DFT results

Q: What does WC give for Pd3AgHg3 (C2/m) (remark: doubtful: it includes the strain energy of another functional's geometry)?
A: The mixing energy relative to Pd₃Ag₄ and Pd₃Hg₄ in the Immm structure is -78.70 meV per atom.